First-principles data

Compound; Space group; Case; Method; Relative energy taking the P4/mmm atomic ordering with 33% unlike-species pairs as zero [meV atom⁻¹]
Mg6AuAg; P4/mmm, #123; 67% unlike-species pairs, P4/mmm ordering; MACE-MPA-0 (machine-learned potential); 1.936
BaSrHf2O6; Fm-3m; -; DFT (PBE); 3.521
ScBa2BiO6; P4/mmm, #123; 67% unlike-species pairs, P4/mmm ordering; MACE-MPA-0 (machine-learned potential); -19.22